Calculated properties

- a-SiO₂ (4.1 OH/nm²), reaction W(CO)6 → W(CO)5* + CO at a full inhibitor layer of (dimethylamino)trimethylsilane (bound by SiMe3(NMe2) + H* → SiC3H9* + C2H7N; 2.8 per nm²), 1.45 nm² surface unit cell, gas-phase pressure of 10 Pa: transition-state theory on r²SCAN+rVV10 (remark: not checked against measurements; an unconfirmed saddle; one patch of a glass that a learned potential made; the slab has a lower form; with estimated vibrations) log10 of the net rate per site in s⁻¹, ignoring competing reactions (150 °C) -21.0, log10 of the net rate per site in s⁻¹, ignoring competing reactions (250 °C) -17.1, log10 of the net rate per site in s⁻¹, ignoring competing reactions (350 °C) -14.5
- W–O bond cleavage in WO₂(OH)-OWO₂OH (a cluster model of WO₃) by HF together with H₃O⁺ in aqueous solution, explicit solvation by 3 extra waters, 1 molar etchant in preassociated form, bond from metal to entering group formed first: ωB97M-V/C-PCM//B3LYP-D4 (remark: this method missed its lab check; the change with temperature is unreliable; the metal has fewer neighbors than in many solids, so may react far more easily than its film; the metal may hold too few waters; ωB97M-V's barriers on metals are below measured ones; forms with a further bridge, which can be much lower, were left out) log10 of the Eyring rate per bond in s⁻¹ (80 °C, 1 mol/L of preassociated etchant) 4.7
- Ti/Cu(111) (single adatom): RPBE (remark: the same calculation in r2SCAN+rVV10 missed its lab check on metal adatoms) adsorption energy from the free atom (negative if bound) -2.949 eV
- interstitially incorporated H₂ molecule in amorphous-phase Ga₂O₃, average over sites adjacent to voids: HSE06 (relaxed in HSE06) (remark: a learned potential made the glass; not checked against measurements) lowest single-hop barrier (charge 0, from H2 to one H on metal and a hydroxyl) 0.91 eV, lowest single-hop barrier (charge 0, H2 moves to another place) 1.39 eV